We ran r2SCAN+rVV10 on Li2Se(111) on a BaSnF6(11-20) substrate and found that its work of separation is 0.33 J/m^2, its minimum distance across the interface d_min is 1.92 Å and its interface dipole barrier is -0.25 eV.

We ran r2SCAN+rVV10 with HSE06 band edges on AgInS2(110) deposited on WS2(0001) and found that its ΔE_v (AgInS2 relative to WS2) is -0.78 eV and its ΔE_c (AgInS2 relative to WS2) is -0.83 eV.

We ran r2SCAN+rVV10 on In(101) on a fcc Co(111) substrate and found that its work of separation is 2.50 J/m^2, its minimum distance across the interface d_min is 2.56 Å and its contact potential difference is -1.17 eV.

We ran r2SCAN with HSE06 band edges on largely disordered Ta3Sr on an a-Al2O3 substrate, with 7 O/nm² at the interface (remark: a learned potential made the glass; doubtful) and found that its p-type barrier height is 5.18 eV.